r2SCAN+rVV10 run on BaIn2SiS6 (space group Cc) finished: density = 3.91 g/cc, energy above the lowest-energy combination of other phases = 13 meV/atom, cohesive energy per atom = 4.24 eV per atom
a learned potential, harmonic, on a structure that the potential relaxed and DFT didn't run on Gd4O5Se (space group P-3m1) finished: MLIP-predicted lowest ω_opt(Γ) (< 0 if imaginary) = 66 cm⁻¹, highest Γ-point phonon frequency without LO-TO splitting (machine-learning potential) = 509 cm⁻¹, lowest cell-doubling zone-boundary phonon frequency (MLIP, imaginary modes shown as negative) = 40 cm⁻¹, imaginary soft-mode frequency from an ML potential (most negative value, 0 if none) = 0 cm⁻¹, highest phonon wavenumber calculated with a machine-learning force field = 552 cm⁻¹, MLIP-predicted mean phonon wavenumber = 264 cm⁻¹
rev-vdW-DF2 run on PtTe (space group R-3m) finished: density = 11.53 g/cc, energy above the lowest-energy combination of other phases = -2 meV/atom, density of states at the Fermi level = 0.51 per eV per atom
PBE run on CoCs3I5 (space group P-43m) finished: E_f = -1.1 eV per atom